First-principles data

Y2Ga3Si [No. 25] by DFT-r2SCAN → root mean square Fermi speed 0.65 ×10⁶ m/s, coupling weighted logarithmic mean phonon energy 11 meV, coupling weighted root mean square phonon energy 16 meV, lambda times mean square phonon energy 130 meV², phonon energy below which half of lambda lies 10 meV, highest phonon energy 47 meV
TbAu2Al2 [No. 129] by DFT-r2SCAN → root mean square Fermi speed 0.75 ×10⁶ m/s, coupling weighted logarithmic mean phonon energy 11 meV, coupling weighted root mean square phonon energy 17 meV, lambda times mean square phonon energy 130 meV², phonon energy below which half of lambda lies 9.3 meV, highest phonon energy 44 meV
YPt4Au [No. 216] by DFT-r2SCAN → root mean square Fermi speed 0.66 ×10⁶ m/s, coupling weighted logarithmic mean phonon energy 6.4 meV, coupling weighted root mean square phonon energy 9.3 meV, lambda times mean square phonon energy 49 meV², phonon energy below which half of lambda lies 5.9 meV, highest phonon energy 31 meV
Zr6ON [No. 148] by DFT-r2SCAN → root mean square Fermi speed 0.29 ×10⁶ m/s, coupling weighted logarithmic mean phonon energy 21 meV, coupling weighted root mean square phonon energy 27 meV, lambda times mean square phonon energy 250 meV², phonon energy below which half of lambda lies 20 meV, highest phonon energy 63 meV